At the HISS level, substitutional As on the Al site near the interface of Al2O3 on cation-terminated In0.5Ga0.5As(001) (2.1 Å into the amorphous Al2O3 from interface 1, the upper cation-terminated (001) face of In0.5Ga0.5As against Al2O3, at a site bonded to 6 O) (remark: one site in one model; includes a wider rearrangement of the stack; not converged with the cell's size; the same calculation in HSE06 missed its lab check) shows a (+2/0) charge transition level above the VBM of In0.5Ga0.5As of 0.02 eV.